Within r2SCAN+rVV10, a free-standing (010) slab of antipolar orthorhombic (Pbca) Hf0.5Zr0.5O2 with 8 cation layers (Miller indices referred to a 10.0 × 5.2 × 5.1 Å cell, alternating Hf and Zr planes, clean surface) (remark: not checked against measurements; the k-mesh can miss a band edge) is found to have an electron affinity (from the bulk band edge, face with the higher vacuum level) of 4.67 eV and an electron affinity (from the bulk band edge, face with the lower vacuum level) of 3.70 eV.
Within one-shot HSE06 on r2SCAN+rVV10 orbitals and geometries, a free-standing (-101) film of 8 cation layers cut from monoclinic (P21/c) ZrO2 (with 1 NH3 taken up on each face per 35 Å² cell) (remark: not checked against measurements; sensitive to the arrangement of H; the k-mesh can miss a band edge) is found to have an electron affinity (from the bulk band edge, mean of both faces) of 1.04 eV.